Simulation summary

[r²SCAN] ZnZrN2 [I41/amd]: formation enthalpy = -1.05 eV/atom
[r²SCAN] Cu3SiO5 [I-42m]: formation enthalpy = -1.48 eV/atom
[r2SCAN+rVV10] ordered NiSb0.5P0.5 [P-6m2]: formation enthalpy = -0.26 eV/atom
[r²SCAN] WIrAl3Si [Amm2]: formation enthalpy = -0.47 eV/atom
[r²SCAN] MnAg2Au2 [C2/m]: formation enthalpy = -0.14 eV/atom
[r2SCAN+rVV10] Al2Sn2O5 [P-1]: formation enthalpy = -2.44 eV/atom
[r²SCAN] NaBO2 [R-3c]: formation enthalpy = -2.44 eV/atom; vs measured: formation enthalpy = -977 kJ/mol, or -2.531 eV/atom (298 K)
[r2SCAN+rVV10] ZnNi3S4 [Pm-3n]: formation enthalpy = -0.32 eV/atom
[r2SCAN+U+rVV10] CuFe2GeC2O4F12 [C2/c]: formation enthalpy = -2.16 eV/atom
[r²SCAN] brookite TiO2 [Pbca]: formation enthalpy = -3.32 eV/atom; vs measured: formation enthalpy = -941.8 kJ/mol (brookite, 298 K)
[r2SCAN+U] VO2 [C2/c]: formation enthalpy = -2.37 eV/atom; vs measured: VO2 (monoclinic, P21/c): formation enthalpy = -718 kJ/mol (298 K)
[r2SCAN+rVV10] Ag2ZnSnS3 [P21]: formation enthalpy = -0.47 eV/atom
[r²SCAN] Sc3Rh4TiTe4 [P-43m]: formation enthalpy = -1.05 eV/atom
[r2SCAN+rVV10] Zn2Sn2As3P [P1]: formation enthalpy = -0.25 eV/atom
[r2SCAN+rVV10] Ag2Be2SnS5 [P1]: formation enthalpy = -0.64 eV/atom
[r²SCAN] BaMo2O6 [Cmcm]: formation enthalpy = -2.47 eV/atom
[r²SCAN] VMn4H5 [I4/m]: formation enthalpy = -0.08 eV/atom
[r²SCAN] Zr2AgB3 [P-3m1]: formation enthalpy = -0.77 eV/atom
[r2SCAN+rVV10] Mg2SnPBr3 [P-3m1]: formation enthalpy = -1.19 eV/atom
[r2SCAN+rVV10] wurtzite AlP: formation enthalpy = -0.72 eV/atom; vs measured: AlP (F-43m): formation enthalpy = -166.5 kJ/mol (single crystal, 298 K)
[r²SCAN] Mn3Co6Ge2P [Cmcm]: formation enthalpy = -0.26 eV/atom
[r2SCAN+rVV10] CsNdCdTe3 [Cmcm]: formation enthalpy = -1.32 eV/atom
[r²SCAN] NaTl3Lu2Mn2Sc2S10 [P3m1]: formation enthalpy = -1.61 eV/atom
[r2SCAN+rVV10] In2SnO4 [P212121]: formation enthalpy = -1.67 eV/atom